At the TASK level, an O vacancy with added N near the interface of amorphous HfO2 on amorphous InGa3Zn2O8 (1.4 Å into the amorphous InGa3Zn2O8 from interface 1) (remark: one site in one model; shallow levels aren't counted; the passivant doesn't stay bonded at the defect; includes a wider rearrangement of the stack; a more oxidized form may be more stable; its depth differs with its charge) shows an equilibrium trap charge state with E_F at E_v of a-InGa3Zn2O8 of 5 e and a charge state of lowest formation energy at the conduction band minimum of amorphous InGa3Zn2O8 of -1 e. At the r2SCAN+rVV10 level, a neutral S atom on N's site in GaN (0001) surface, 2×2, Ga adatoms, otherwise adsorbate-free (cell cross-section 1.05 nm² parallel to the surface) (remark: this method missed its lab check; may include the trapping of the dopant's carrier; the polar slab has an unscreened field) shows a segregation energy from the 6th to the 2nd atomic layer, negative if favorable of -1.67 eV and an E_seg(6→4), negative = favourable of -0.45 eV.